{"formula": "a-In-Ga-O (cation ratio In:Ga = 1:1)", "case": "Ga atom (neighbours O at 1.81, 1.87, 1.99 and 2.08 Å; H at 1.59 Å; nearest metal Ga at 3.04 Å; 1.58 Å from the defect) at an O vacancy with one H 3.2 Å away (charge -1; as H on metal; the missing O was bonded to 3 In and 1 Ga; the metals nearest to the vacant site are Ga at 1.7 Å, In at 1.8 Å, In at 2.5 Å, Ga at 3.6 Å and Ga at 3.7 Å)", "xc": "LAK ΔSCF on r2SCAN geometries", "remark": "not checked against measurements; a learned potential made the glass; metals trap two of the electrons, and in HSE06 such forms are almost never as stable as charge +1; without the cell's charged background, about 0.2 eV higher per unit of positive charge", "core-level Ga 2p binding-energy shift (relative to its element's mean in the defect-free film) [eV]": -0.16}
{"formula": "gas-phase dissociation Sc(NH2)(OiPr)2⁻ → Sc(OiPr)2⁻ + NH2", "xc": "ωB97M-V//ωB97X-D3(BJ)", "remark": "not checked against measurements", "dissociation energy at 0 K [eV]": 3.71}
{"formula": "V_O–2H complex near the interface of a-SiO2 on a-InGaZnO4", "case": "2.2 angstroms inside the InGaZnO4 (amorphous) from interface 2", "xc": "TASK", "remark": "one site in one model; a metastable level in HSE06; the glass itself may hold the carrier; the passivant doesn't stay bonded at the defect; includes a wider rearrangement of the stack; an unsure charge correction; the same calculation in HSE06 missed its lab check", "transition level above valence band of amorphous InGaZnO4 (+3/+2) [eV]": 0.98}
{"formula": "surface reaction HfF* ⟶ Hf* + F* on the Hf/N-terminated HfN(100) slab", "xc": "harmonic transition-state theory on rev-vdW-DF2", "remark": "this method missed its lab check on barriers", "log10 of the forward rate constant in s⁻¹ (200 °C)": -1.3, "log10 of the forward rate constant in s⁻¹ (300 °C)": 1.0, "log10 of the forward rate constant in s⁻¹ (400 °C)": 2.6, "log10 of the backward rate constant in s⁻¹ (300 °C, per site at unit coverages)": 6.6}
{"formula": "InGaZnO4 (amorphous, surface OH: 6.9 nm⁻²)", "case": "band of the scissor of CH2 bonded to C and N (mixed with the antisymmetric deformation of CH3 bonded to C; 2 modes per cell) at the reacting site before the step O-SiH2(NEt2)* + H2O → O-SiH2(OH)* + HNEt2 (earlier: SiH2(NEt2)2 binds at O-H and loses NEt2 as HNEt2), cell area 1.2 nm²", "xc": "r2SCAN+rVV10", "remark": "such values missed their lab check in r2SCAN+rVV10; one small patch, and a learned potential made the glass", "harmonic wavenumber (intensity-weighted mean) [cm-1]": 1492, "harmonic wavenumber with D in place of H [cm-1]": 1084}
{"formula": "amorphous 3:1:1 indium-gallium-zinc oxide", "case": "42 In atoms, defect-free, melt-quenched sample 5", "xc": "LAK on r2SCAN geometries", "remark": "such values missed their lab check, which had only other elements; a learned potential made the glass", "mean size of the quadrupole coupling C_Q of ¹¹⁵In (over all) [MHz]": 203, "mean size of the quadrupole coupling C_Q of ¹¹⁵In (over the 19 bonded to 5 O) [MHz]": 209, "mean size of the quadrupole coupling C_Q of ¹¹⁵In (over the 21 bonded to 6 O) [MHz]": 195}
{"formula": "(01-12) FeF3 at the fivefold site", "case": "reaction Fe(acac)2* + F* + Sn(acac)2(g) → Fe(acac)3* + SnF(acac)(g) at a top Fe atom (originally bonded to 5 F), 1.33 nm² surface cell", "xc": "HSE06-D3(BJ)//r2SCAN+rVV10", "remark": "not checked against measurements; a state may be metastable; crowded by its periodic images", "reaction energy of the ligand's uptake [eV]": 1.14}
{"formula": "oxygen vacancy (V_O) close to the interface between amorphous Al2O3 and amorphous SiO2", "case": "1.2 angstroms inside the Al2O3 (amorphous) from interface 1", "xc": "HSE06 hybrid DFT", "remark": "one site in one model; the glass itself may hold the carrier; the defect moves or rebonds away from this site; this method missed its lab check", "transition level above valence band of amorphous Al2O3 (0/-2) [eV]": 5.06}